Simulation summary

Calculations on Al4In2P3As3 [P3m1] (biaxially strained by -1% in the (0001) plane) with PET-OMAD-S (machine-learned potential) yield a minimum optical phonon frequency ω_min at the Γ point (imaginary modes negative) of 32.42 cm-1.

Calculations on RhCr2 [Fd-3m] with r2SCAN (remark: without LO-TO splitting) yield a highest Γ-point phonon frequency of 289 cm-1.

With LDA, we obtain for La2SeF2Cl2 [R-3m] (ε_[1-100] = -2.4%, uniaxial) an E(ε) − E(0) of 4.504 meV atom⁻¹ and an applied uniaxial stress (σ > 0 for tension) of -2.835 GPa.

Calculations on PtPd5 [P4/mmm] with r2SCAN (remark: without LO-TO splitting) yield a highest Γ-point phonon frequency of 213 cm-1.

Calculations on AgAuGa2Se4 [I-4] with r2SCAN yield a computed min. direct gap of 0.234 eV.

With r2SCAN+rVV10, we obtain for TaKF6 [Fm-3m] an E_f of -3.49 eV per atom.

Calculations on TaNbWMo3 [Pm] with HSE06 (remark: doubtful: it includes the strain energy of another functional's geometry) yield an E_f of -0.15 eV per atom.

Calculations on GdSrO4 [Cm] with HSE06 yield an E_f of -2.35 eV per atom.

Calculations on HPbSeCl [C2/m] (+1.5% biaxial strain in the (001) plane) with DD-r2SCANH+SOC yield a computed E_gap of 2.75 eV.

With HSE06, we obtain for PtPdCr6N2 [Fm-3m] (remark: doubtful: the cell and its end members may not have kept one structure) an enthalpy of mixing ΔH_mix from the Pm-3m end members Cr3PtN and Cr3PdN of -0.714 meV atom⁻¹.

Calculations on In2Ni [P4/mmm] with PET-OMat-S (machine-learned potential) yield a minimum optical phonon frequency ω_min at the Γ point (imaginary modes negative) of 67.17 cm-1.

Calculations on γ-FeSi2 (+3.6% (001) biaxial strain, out-of-plane dimension fixed) with HSE06 yield an average DOS within approximately ±0.2 eV of the Fermi level of 0.694 states/eV per atom, a mean Fermi speed of 5.323 10⁵ m/s, an E(ε) − E(0) of 38.08 meV atom⁻¹ and a mean in-plane stress σ_∥ (positive = tensile) of 12.28 GPa.